DFT results

Q: What does DFT (LDA) give for HfZrTi2O8 [Amm2] (remark: doubtful)?
A: The CBM effective mass is 0.98 mₑ.

Q: What does DFT-r2SCAN give for Ba2TiSnO6 [P4/mmm] (+2.4% uniaxial strain along [001], other dimensions held)?
A: The CBM effective mass is 0.39 mₑ.

Task: estimate the PBE+D3(BJ) result for ilmenite-type CaSnO3 (at 6 GPa).
Answer: CBM effective mass 0.39 mₑ

Q: What does DFT-r2SCAN give for MgZn3O4 [Cc] (-3% biaxial strain in the (001) plane)?
A: The CBM effective mass is 0.25 mₑ.

Task: estimate the DFT (LDA) result for Cs2LiVS4 [Fddd] (+2.4% uniaxial strain along [010]).
Answer: CBM effective mass 1.33 mₑ

Q: What does DFT-PBEsol give for RbLiF2 [C2/c] (+2.4% uniaxial strain along [100], other dimensions held)?
A: The CBM effective mass is 0.54 mₑ.

Q: What does DFT-PBE give for Ca2ZrTiO6 [P4/mmm] (remark: doubtful)?
A: The CBM effective mass is 0.69 mₑ.

Task: estimate the DFT-PBEsol result for Ga5AlN6 [R3] (-2.4% biaxial strain in the (0001) plane).
Answer: CBM effective mass 0.21 mₑ

Task: estimate the DFT-PBE result for Al2SnO5 [Pnma].
Answer: CBM effective mass 0.36 mₑ

Q: What does SCAN give for AlB3N4 [P-4m2] (+1.5% biaxial strain in the (110) plane)?
A: The CBM effective mass is 0.46 mₑ.

Q: What does r2SCAN+D3(BJ) give for Al3As2Sb [I-4m2] (+1.5% uniaxial strain along [001], other dimensions held) (remark: doubtful)?
A: The CBM effective mass is 0.34 mₑ.

Q: What does DFT-r2SCAN give for HfZrSi2O8 [Amm2]?
A: The CBM effective mass is 0.41 mₑ.

Task: estimate the WC result for Cu2GaAlO4 [P-3m1].
Answer: CBM effective mass 0.52 mₑ

Q: What does rev-vdW-DF2 give for a sheet of SnGeSe2?
A: The CBM effective mass is 0.21 mₑ.

Task: estimate the DFT-PBE result for LaYNb2O8 [C2] (remark: doubtful).
Answer: CBM effective mass 1.53 mₑ

Q: What does TPSS give for Cs2FeCdGe6N6 [Fm-3m]?
A: The CBM effective mass is 0.61 mₑ.